DFT results

- AuInGeSe$_{4}$ (space group No. 82): r2SCAN volume 26.3 A^3/atom
- MgHg$_{2}$ZnTe$_{4}$ (space group No. 115), +0.5% uniaxial strain parallel to [001]: PBEsol volume 32.5 A^3/atom